Calculated properties

orthorhombic NbTaN₂ [Pmm2, orthorhombic], under 15 GPa | DFT (LDA) | density of states within about 0.2 eV of the Fermi level: 0.082 states/eV per atom
Nb3W4Mo [Cmm2], +1% biaxial strain in the (001) plane | DFT-PBE | density of states within about 0.2 eV of the Fermi level: 0.635 states/eV per atom | energy relative to the unstrained cell: 3.740 meV/atom | mean in-plane stress, positive in tension: 3.757 GPa